W4S3Se4Te (P3m1), at 2 GPa
functional: rev-vdW-DF2
volume: 19 Å³/atom

W2NCl8 (P-1), +2% biaxial strain in the (001) plane, other dimensions held
functional: rev-vdW-DF2
mean distance to the nearest neighbour: 2.193 Å
shortest distance from Cl to its first shell of neighbours: 2.275 Å
longest distance from Cl to its first shell of neighbours: 2.648 Å

HfO2 (hafnium dioxide) (P3121, No. 152)
functional: DFT-PBE
density: 4.646 g/cm³
mean distance to the nearest neighbour: 1.955 Å
lattice constant a: 6.191 Å
lattice constant c: 6.798 Å
mean distance from the Hf site to its 4 nearest neighbours: 1.955 Å
experimental value: HfO2 (tetragonal, P42/nmc): density 10 g/cm³ (high-temperature form)

La2AgInSb4 (P-4m2, No. 115), external pressure of 3 GPa
functional: DFT-r2SCAN
volume: 27 Å³/atom

MoHf2C3 (P63mc, No. 186)
functional: DFT-PBE
remark: doubtful: it includes the strain energy of another functional's geometry
energy of formation: -0.1 eV/atom

LaPd2As2 (I4/mmm, No. 139)
functional: vdW-DF
energy of formation: -0.8 eV/atom

Ga2AlN3 (Cm, No. 8), +1.5% biaxial strain parallel to (001)
functional: DFT-PBEsol
mean electron mass: 0.21 m_e

Zr6C5N (P-3m1, No. 164)
functional: LAK
density of states within about 0.4 eV of the Fermi level: 0.144 states/eV per atom

PbTiO2S (P4mm)
functional: GW (G0W0@LDA)
calculated band gap: 2.1 eV

Rb (elemental rubidium) (Im-3m, No. 229)
functional: AM05
density of states within about 0.2 eV of the Fermi level: 0.904 states/eV per atom
mean Fermi velocity: 7.375 10⁵ m/s

ScZnAlO4 (R3m, No. 160), -2.4% biaxial strain parallel to (0001)
functional: PET-OMat-S (machine-learned potential)
energy relative to the unstrained cell: 12.44 meV/atom
mean in-plane stress, positive in tension: -7.769 GPa

CuCoPtNi (Pmmm, No. 47)
functional: DFT-PBEsol
density of states within about 0.2 eV of the Fermi level: 1.366 states/eV per atom
spin polarisation near the Fermi level: -65.54 %
largest spin moment on one atom: 1.795 μB